Computed values

Crystal & Symmetry & System & Theory & Energy of cleavage [J m-2] \\
\hline
rhombohedral LaHCl2 & No. 160 & two-dimensional (2D) nanosheet, 2-layer slab & r2SCAN+D3(BJ)-ATM+SOC & 0.18 \\
PbClI & P3m1 & sheet, 1 layer & vdW-DF-cx & 0.27 \\
triclinic Bi3Sb3S2Te7 & No. 1 & two-dimensional (2D) nanosheet, 2-layer slab & HSE06+D3 & 0.24 \\
rhombohedral Cu2TeBr6 & No. 148 & two-dimensional (2D) nanosheet, 2-layer slab & PET-MAD-S 1.6+D3(BJ) (machine-learned potential) & 0.25 \\